Calculated properties

N on Si's site near the interface of SiO2 on Si0.75Ge0.25(001) strained to Si, 8.1 Å into the Si0.75Ge0.25 from interface 1 by HISS (remark: one site in one model; the same calculation in HSE06 missed its lab check) -> transition level above valence band of Si0.75Ge0.25 (+1/0) 0.21 eV, transition level above valence band of Si0.75Ge0.25 (0/-1) 0.89 eV